| formula | space group | system | theory | remark | top zone-centre optical mode [1/cm] |
|---|---|---|---|---|---|
| Rh2ZnAl | Fm-3m | +2% uniaxial strain along [001], other dimensions held | r2SCAN | without LO-TO splitting | 293 |
| rhombohedral CO3Rb | R-3c | cell parameters taken from CsCO3 | PBEsol | without LO-TO splitting | 1421 |
| tetragonal CoSi2WZr | I-4m2 | - | HSE06 | doubtful; without LO-TO splitting | 516 |
| monoclinic AlAs4GaInV | Pm | +2.4% strain applied along the [100] axis | SevenNet-0 (machine-learned potential) | without LO-TO splitting | 287 |
| LuO3 | Cmcm | -1% biaxial strain in the (001) plane | r2SCAN | without LO-TO splitting | 1193 |
| tetragonal GeSi7Ta2W2 | I4mm | - | PBEsol | without LO-TO splitting | 405 |
| rhombohedral CdPb3S3Se | R3m | - | SevenNet-0 (machine-learned potential) | without LO-TO splitting | 252 |
| Ta2BeCo3 | R-3m | - | r2SCAN | without LO-TO splitting | 563 |
| monoclinic N2Na2Si | C2/m | cell parameters taken from Na2CN2 | PBEsol | without LO-TO splitting | 1343 |
| CaPtN | P42/mmc | +1.5% biaxial strain in the (110) plane | PET-MAD-S 1.6 (machine-learned potential) | without LO-TO splitting | 864 |
| monoclinic O6Sr2TiZr | C2/m | - | SevenNet-0 (machine-learned potential) | without LO-TO splitting | 778 |
| triclinic Cs2SSe4Ta2Te | P1 | - | r2SCAN | without LO-TO splitting | 383 |